Simulation summary

We ran r²SCAN+rVV10 on the reaction F* + MoOCl4 → MoOFCl4* (bound by one of its O in the place of that F) on amorphous SiO2 with 4.1 × 10¹⁴ F atoms/cm² (in-plane cell area 1.45 nm²) (remark: one patch of a glass that a learned potential made; the slab has a lower form) and found that its Mo-F distance at the transition state (a bond that the reaction forms) is 2.26 Å, its O-Si distance at the transition state (a bond that the reaction forms) is 1.96 Å, its F-Si distance at the transition state (a bond that the reaction breaks) is 1.70 Å and its lower bound on the transition state's imaginary frequency is 45 cm-1.